Computed values

r2SCAN meta-GGA predicts that the (10-10) surface of MgS in P63/mmc has an E_surf of 0.73 J m-2.
r2SCAN meta-GGA gives In5As3P2 in Imm2 an E_f of -0.38 eV per atom.
r2SCAN meta-GGA gives the AcCo2Si2 (1 1 0) surface in P2_1/c (ISPIN = 1) a work function φ of 2.68 eV.
r2SCAN meta-GGA predicts that NiZr2Te4 in C2/m has a cell volume per atom of 25.3 Å³/atom.
HSE06 hybrid DFT predicts that MgPa2O6 in P-31m has a net magnetic moment μ of 0.00 Bohr magnetons per atom.
r2SCAN meta-GGA gives LuThSi2 in C2/c a rigidity modulus of 45 GPa and a Young's modulus E of 116 GPa.
HSE06 hybrid DFT predicts that HfSi5N8 in C2/m has an E_f of -1.22 eV per atom.
r2SCAN meta-GGA gives Tl2Ba3Mo3Re2O20 in I4_1/a an average surface energy γ_avg of the Wulff particle of 0.25 J m-2, a largest {hkl} Wulff area fraction of 54 %, a Wulff shape flatness of 2.85, an elongation of the Wulff shape of 1, a sphericity of the Wulff shape of 0.78 and a nanoparticle formation energy (size 5 nm) of -2.273 eV per atom.
r2SCAN meta-GGA predicts that the Ti3Tl2B4 (0001) surface in R-3m has a work function φ of 4.18 eV.
r2SCAN+rVV10 gives GaSbO4 in I41md a cell volume per atom of 10.7 Å³/atom.
r2SCAN meta-GGA gives the (0001) surface of RuAl2 in P6222 an E_surf of 1.99 J m-2.
r2SCAN+rVV10 predicts that SrPdO3 in Pnma has an E_f of -1.65 eV per atom.
r2SCAN meta-GGA predicts that Na2BiSbSe4 in P2/m has a volumetric mass density of 5.45 g/cc, a decomposition energy (negative if stable) of 18 meV/atom and an atomisation energy per atom of 2.92 eV per atom.
r2SCAN meta-GGA predicts that Hf3Ti2N6 in P6_3/mmc has a cell volume per atom of 11.8 Å³/atom.
HSE06 hybrid DFT predicts that KY2CuS4 in Cmcm has a theoretical minimum direct band gap of 2.05 eV and a theoretical Eg (with SOC) of 1.90 eV.
r2SCAN+rVV10 gives P4O6S in P2_1/c a compression modulus of 12 GPa.
r2SCAN+rVV10 gives KMgAs in P4/nmm a compression modulus of 32 GPa.
HSE06 hybrid DFT predicts that CeGe7O16 in C2 has a net magnetic moment μ of 0.00 Bohr magnetons per atom.
HSE06 hybrid DFT predicts that Ba2TiO4 in P21/c has a theoretical band gap Eg of 5.73 eV.
r2SCAN meta-GGA gives KTi5O8 in Cm a net magnetic moment μ of 0.14 Bohr magnetons per atom.
r2SCAN meta-GGA predicts that MgRh3Ga2 in P-3m1 has a compression modulus of 186 GPa.
r2SCAN+U gives La2MnHfO6 in P2_1/c a theoretical band gap Eg of 3.33 eV.
G₀W₀@r2SCAN predicts that BiTa6O10(AsO4)5 in P-4 has a theoretical electronic energy gap Eg in the G0W0 approximation of 3.46 eV.
r2SCAN meta-GGA gives the LiSrBiMoO6 (10-14) surface in R3 an E_surf of 0.60 J m-2.